| formula | space group | method | CBM effective mass [m_0] |
|---|---|---|---|
| LiCuInAlSe4 | I-4 | rSCAN | 0.19 |
| tetragonal Sr4SbBiO | I4mm, No. 107 | hybrid DFT (HSE06) | 0.23 |